the reaction Ir(EtCp)(chd)* → Ir(EtCp)* + chd* on Ir(211), chd: 1,3-cyclohexadiene; harmonic transition-state theory on rev-vdW-DF2 (remark: this method missed its lab check on barriers; no saddle was found on the path); log₁₀ of the forward rate constant kf (s⁻¹) at 200 °C: 6.0; log₁₀ of the forward rate constant kf (s⁻¹) at 300 °C: 7.5; log₁₀ of the forward rate constant kf (s⁻¹) at 400 °C: 8.5; lg(k_rev/s⁻¹) at 300 °C, site-normalised, unit coverages: -5.8; log10 of the fraction of gas-phase collisions with the surface that lead to reaction at 300 °C: 0.0
anatase TiO2 with 2 Sc for Ti and 1 O vacancy in 8 formula units, lowest arrangement found, stress-free, space group P1, the ideal anatase cell's axes a ≤ b; PBEsol on r2SCAN+rVV10 geometries (remark: this method missed its lab check; the anatase cell is probably only metastable; the anatase cell is partly reconstructed); aa component of the electronic dielectric tensor: 5.76; optical dielectric constant along the b axis: 5.53; optical dielectric constant along the c axis: 5.67
the gas-phase ion-pair formation e⁻ + C2F5CH2OH → CF3CF2CH2⁺ (rearranged) + OH⁻ + e⁻, parent molecule: 2,2,3,3,3-pentafluoro-1-propanol; ωB97M-V//ωB97X-D3(BJ) (remark: not checked against measurements); Eth (thermochemical, 0 K): 10.33 eV
amorphous Al2O3 with 7.2 F per nm², surface Al atom (bonded to 2 O and F, and to C of the adsorbate; 0.9 Å below the adsorbate-free surface's top heavy atom) beside reacted AlMe3 (split into C2H6Al (on F) and CH3 (on Al)), coverage 0.90 per nm²; HSE06 ΔSCF on r2SCAN+rVV10 geometries (remark: its lab check passed, but had no case like this; one small patch, and a learned potential made the glass; the surface is metastable, as it has a lower form; other products may be lower); XPS chemical shift of Al 2p3/2 from the substrate component: -0.49 eV
gas-phase reaction IrHCl2 → IrCl + HCl; ωB97M-V//PBE0-D3(BJ) in PySCF (remark: not checked against measurements; spin-orbit coupling is treated only roughly); heat of reaction at 298 K (ΔH, negative if exothermic): 208.4 kJ mol⁻¹
diamond cubic Si, point defect Cd_Si, lowest-energy structure taken separately for each charge; DD-r2SCAN; algebraically smallest eigenvalue of Pij, the elastic dipole tensor, in the -1 charge state with EF at the valence-band edge (positive if the crystal expands): 0.8 eV; middle of the three eigenvalues of the elastic dipole P, charge state q = -1, Fermi level pinned at the VBM, P > 0 for expansion: 8.6 eV; highest principal component of the elastic dipole tensor, P_max (charge state -1, Fermi level at the valence band maximum, positive for expansion of the host): 8.6 eV
dissociative electron attachment to gas-phase TaO₂I yielding O⁻ and TaOI; B2GP-PLYP-D3(BJ)//ωB97X-D3(BJ) (remark: not checked against measurements; a ground state's spin is unsure); Eth (thermochemical, 0 K): 5.77 eV
gas-phase reaction of Pt(CH₃)₂ with SiH₄ giving the oxidative-addition product PtH(SiH₃)(CH₃)₂; ωB97X-D3(BJ) (remark: a species has a lower, rearranged form; the bond is only partly broken in the product); Hirshfeld (stockholder) charge of platinum in the product: 0.28 e
(La, Ce)-codoped ZrO₂ in the antipolar Pbca structure (12.5% and 6.25% cation substitution, respectively, with compensating vacancies at 3.12% of O sites), cell and ions relaxed to zero stress, single Zr₂₆La₄Ce₂O₆₂ SQS cell; PBEsol (remark: not checked against measurements; the polar phase is strongly distorted; the antipolar phase is strongly distorted); energy relative to the polar orthorhombic Pca2_1 phase: 4.9 meV per formula unit
Rh₂Si (space group Pnma, No. 62), silicon-on-rhodium-site plus rhodium monovacancy pair; RPBE + transition-state theory with r2SCAN vibrations (remark: the same calculation in r2SCAN missed its lab check on diffusion in compounds); lg D of the migrating defect in the [100] direction (a axis), D in cm² s⁻¹, 300 °C: -11.9
α-PbO2-type TiO2 with 2 Sc for Ti and 2 Ta for Ti in 8 formula units, lowest arrangement found, stress-free; HSE06 on r2SCAN+rVV10 geometries (remark: the same calculation in r2SCAN+rVV10 missed its lab check; these methods wrongly put other TiO2 phases below rutile; the α-PbO2-type cell's phonons weren't tested); relative energy (rutile = 0): -53.3 meV per formula unit
clean molybdenum (110) surface, reaction Ti(NMe2)4 → C8H23N4Ti* + H* (by C-H scission; Ti(NMe2)4 = tetrakis(dimethylamido)titanium), supercell area of 1.12 nm²; r2SCAN+rVV10 (remark: not checked against measurements); energy of the adsorbed products relative to the separated reactants, with surface annealing: -4.52 eV